Simulation summary

Task: estimate the transition-state theory on rev-vdW-DF2//r²SCAN+rVV10 result for the reaction Ru(tmm)(CO)3 → Ru(tmm)(CO)2* + CO (Ru(tmm)(CO)3 = tricarbonyl(trimethylenemethane)ruthenium) at a full inhibitor layer of bis(dimethylamino)dimethylsilane (bound by SiMe2(NMe2)2 + H* → SiC4H12N* + C2H7N; 1.7 per nm²) on OH-terminated amorphous HfO2 (6.7 OH nm⁻²) (in-plane cell area 1.19 nm², pressure of the gas 10 Pa) (remark: not checked against measurements; one patch of a glass that a learned potential made; with estimated vibrations).
Answer: activation energy for reaction out of the adsorbed state from the Arrhenius equation at 250 °C 2.09 eV, common logarithm of the forward reaction rate coefficient (per second, from the adsorbed state) at 250 °C -7.0, log10(k_rev/s⁻¹) at 250 °C 12.0 and log10 of the reaction probability per surface collision at 250 °C -21.9

Task: estimate the transition-state theory on rev-vdW-DF2//r²SCAN+rVV10 result for the reaction Mo(CO)6 → Mo(CO)5* + CO on OH-terminated amorphous Ta2O5 (4.7 OH nm⁻²) (in-plane cell area 1.27 nm², pressure of the gas 10 Pa) (remark: this method missed its lab check on sticking probabilities; one patch of a glass that a learned potential made; the slab has a lower form).
Answer: activation energy for reaction out of the adsorbed state from the Arrhenius equation at 250 °C 1.25 eV, common logarithm of the forward reaction rate coefficient (per second, from the adsorbed state) at 250 °C 1.0, log10(k_rev/s⁻¹) at 250 °C 7.3 and log10 of the reaction probability per surface collision at 250 °C -11.5

Q: What does transition-state theory on r²SCAN+rVV10 give for the reaction MoCl5 → MoCl4* + Cl* at a full inhibitor layer of bis(dimethylamino)dimethylsilane (bound by SiMe2(NMe2)2 → SiC6H17N2* + ½ H2; 1.2 per nm²) on clean platinum (111) surface (in-plane cell area 1.67 nm², pressure of the gas 10 Pa) (remark: not checked against measurements; with estimated vibrations)?
A: The activation energy for reaction out of the adsorbed state from the Arrhenius equation at 400 °C is 0.23 eV, the log10 of the attempt frequency for reaction from the adsorbed state in s⁻¹ at 400 °C is 13.2, the common logarithm of the forward reaction rate coefficient (per second, from the adsorbed state) at 400 °C is 11.5, the log10(k_rev/s⁻¹) at 400 °C is 11.7 and the log10 of forward reaction events per site per second at 400 °C, disregarding the reverse reaction is 4.1.

Task: estimate the transition-state theory on optB88-vdW//r²SCAN+rVV10 result for the reaction TiCl4 → TiCl4* (between the inhibitors) at a full inhibitor layer of butanethiol (bound by BuSH → C4H9S* + ½ H2; 5.7 per nm²), less one molecule per cell, on clean ruthenium (0001) surface (in-plane cell area 1.57 nm², pressure of the gas 10 Pa) (remark: not checked against measurements; each molecule is taken to wait as the bound ion; from a constrained structure, not a true saddle; the adsorbed precursor is ionized, so this holds only at about one per cell; the inhibitors move aside, over an unknown barrier; the top may be a constrained point on the way into the layer; with estimated vibrations).
Answer: activation energy for reaction out of the adsorbed state from the Arrhenius equation at 250 °C 0.76 eV and common logarithm of the forward reaction rate coefficient (per second, from the adsorbed state) at 250 °C 4.8

Task: estimate the transition-state theory on HSE06-D3(BJ)//r²SCAN+rVV10 result for the reaction [C4H9O3P]H* + MoF6 → [C4H9O3P]MoF5* + HF at a full inhibitor layer of butylphosphonic acid (bound by BuPO3H2 + OH* → PC4H10O3* + H2O; 3.4 per nm²) on OH-terminated amorphous SiO2 (4.1 OH nm⁻²) (in-plane cell area 1.45 nm², pressure of the gas 10 Pa) (remark: not checked against measurements; from a constrained structure, not a true saddle; one patch of a glass that a learned potential made; the products lie above the transition state; the slab has a lower form; the top may be a constrained point on the way into the layer; with estimated vibrations).
Answer: activation energy for reaction out of the adsorbed state from the Arrhenius equation at 400 °C 0.89 eV, common logarithm of the forward reaction rate coefficient (per second, from the adsorbed state) at 400 °C 6.6 and log10 of the reaction probability per surface collision at 400 °C -6.3

Q: What does transition-state theory on rev-vdW-DF2//r²SCAN+rVV10 give for the reaction Mo(C6H6)* + H2 → Mo(H2)* + C6H6 (with the co-reactant's H-H bond parted) on amorphous Al2O3 (7.2 OH/nm²) after the reaction Mo(C6H6)2 → Mo(C6H6)* + C6H6 (in-plane cell area 1.11 nm², pressure of the gas 10 Pa) (remark: not checked against measurements; a higher saddle may lie on the way; a lower path may exist; a spin crossing wasn't calculated; an upper limit; one patch of a glass that a learned potential made; the precursor's own reaction is doubtful; the products lie above the transition state; the slab has a lower form)?
A: The activation energy for reaction out of the adsorbed state from the Arrhenius equation at 250 °C is 0.58 eV, the common logarithm of the forward reaction rate coefficient (per second, from the adsorbed state) at 250 °C is 7.8 and the log10 of the reaction probability per surface collision at 250 °C is -12.8.

Q: What does transition-state theory on optB88-vdW//r²SCAN+rVV10 give for the reaction O-H* + RuCp2 → O-Ru(C5H5)* + CpH (RuCp2 = bis(cyclopentadienyl)ruthenium) on beta-Si3N4 (0001) with 6.0 OH and 6.0 NH groups per nm² (in-plane cell area 1.50 nm², pressure of the gas 10 Pa) (remark: r2SCAN+rVV10 missed its lab check on sticking probabilities; the slab has a lower form)?
A: The activation energy for reaction out of the adsorbed state from the Arrhenius equation at 250 °C is 1.63 eV, the common logarithm of the forward reaction rate coefficient (per second, from the adsorbed state) at 250 °C is -3.1, the log10(k_rev/s⁻¹) at 250 °C is 7.5 and the log10 of the reaction probability per surface collision at 250 °C is -15.5.

Q: What does transition-state theory on rev-vdW-DF2//r²SCAN+rVV10 give for the reaction MoCl5 → MoCl4* + Cl* at a full inhibitor layer of ethanethiol (bound by EtSH → C2H5S* + ½ H2; 5.9 per nm²), less one molecule per cell, on clean molybdenum (110) surface (in-plane cell area 1.54 nm², pressure of the gas 10 Pa) (remark: not checked against measurements; an unconfirmed saddle; the inhibitors move aside, over an unknown barrier; with estimated vibrations)?
A: The activation energy for reaction out of the adsorbed state from the Arrhenius equation at 400 °C is 0.16 eV, the common logarithm of the forward reaction rate coefficient (per second, from the adsorbed state) at 400 °C is 12.0, the log10(k_rev/s⁻¹) at 400 °C is 11.3 and the log10 of forward reaction events per site per second at 400 °C, disregarding the reverse reaction is 4.1.

Q: What does transition-state theory on optB88-vdW//r²SCAN+rVV10 give for the reaction HfCl4 → HfCl3* + Cl* at a full inhibitor layer of butylphosphonic acid (bound by BuPO3H2 → PC4H10O3* + ½ H2; 5.4 per nm²), less one molecule per cell, on clean copper (111) surface (in-plane cell area 1.48 nm², pressure of the gas 10 Pa) (remark: not checked against measurements; from a constrained structure, not a true saddle; the inhibitors move aside, over an unknown barrier; the reference layer relaxed to a lower form; the top may be a constrained point on the way into the layer; with estimated vibrations)?
A: The activation energy for reaction out of the adsorbed state from the Arrhenius equation at 250 °C is 0.80 eV, the common logarithm of the forward reaction rate coefficient (per second, from the adsorbed state) at 250 °C is 4.3, the log10(k_rev/s⁻¹) at 250 °C is -7.5 and the log10 of the reaction probability per surface collision at 250 °C is -9.2.

Task: estimate the transition-state theory on r²SCAN+rVV10 result for the reaction Ru(tmm)(CO)3 → C7H5O3Ru* + H* (by C-H scission; Ru(tmm)(CO)3 = tricarbonyl(trimethylenemethane)ruthenium) at a full inhibitor layer of acetylacetone (enol) (bound by Hacac → C5H7O2* + ½ H2; 2.7 per nm²), less one molecule per cell, on bare W(110) (1.48 nm² cell, gas at 10 Pa) (remark: not checked against measurements; with estimated vibrations).
Answer: activation energy for reaction out of the adsorbed state from the Arrhenius equation at 250 °C 0.33 eV, log10 of the attempt frequency for reaction from the adsorbed state in s⁻¹ at 250 °C 13.1, common logarithm of the forward reaction rate coefficient (per second, from the adsorbed state) at 250 °C 9.9, log10(k_rev/s⁻¹) at 250 °C 7.4 and log10 of the reaction probability per surface collision at 250 °C 0.0

Task: estimate the transition-state theory on HSE06-D3(BJ)//r²SCAN+rVV10 result for the reaction Ru(cymene)(chd) → Ru(cymene)* + chd (Ru(cymene)(chd) = (1,3-cyclohexadiene)(p-cymene)ruthenium) on model native oxide of W: a-WO3, 4.1 OH nm⁻² (in-plane cell area 1.46 nm², pressure of the gas 10 Pa) (remark: r2SCAN+rVV10 missed its lab check on sticking probabilities; a lower path may exist; an electron probably moves on adsorption; an upper limit; from a constrained structure, not a true saddle; its electronic state is in doubt; one patch of a glass that a learned potential made; the adsorbed molecule is an ion; with estimated vibrations).
Answer: activation energy for reaction out of the adsorbed state from the Arrhenius equation at 250 °C 2.06 eV and common logarithm of the forward reaction rate coefficient (per second, from the adsorbed state) at 250 °C -6.3

Task: estimate the transition-state theory on rev-vdW-DF2//r²SCAN+rVV10 result for the reaction Mo(NMe2)4 → C8H23MoN4* + H* (by C-H scission, on the surface's metal atoms; Mo(NMe2)4 = tetrakis(dimethylamido)molybdenum) at a full inhibitor layer of bis(dimethylamino)dimethylsilane (bound by SiMe2(NMe2)2 → SiC4H12N* + C2H6N*; 1.1 per nm²), less one molecule per cell, on pristine (100) surface of TiN (in-plane cell area 1.78 nm², pressure of the gas 10 Pa) (remark: not checked against measurements; with estimated vibrations).
Answer: activation energy for reaction out of the adsorbed state from the Arrhenius equation at 250 °C 2.19 eV, common logarithm of the forward reaction rate coefficient (per second, from the adsorbed state) at 250 °C -8.0, log10(k_rev/s⁻¹) at 250 °C -4.3 and log10 of the reaction probability per surface collision at 250 °C -7.2

Q: What does transition-state theory on HSE06-D3(BJ)//r²SCAN+rVV10 give for the reaction O-H* + Zr(NMe2)4 → O-Zr(NMe2)3* + HNMe2 (Zr(NMe2)4 = tetrakis(dimethylamido)zirconium) on hydroxylated monoclinic ZrO2(-111) with 4.5 bridging OH nm⁻² (in-plane cell area 1.33 nm², pressure of the gas 10 Pa) (remark: r2SCAN+rVV10 missed its lab check on sticking probabilities; a lower path may exist; includes a rearrangement of the surface)?
A: The activation energy for reaction out of the adsorbed state from the Arrhenius equation at 250 °C is 0.38 eV and the common logarithm of the forward reaction rate coefficient (per second, from the adsorbed state) at 250 °C is 9.7.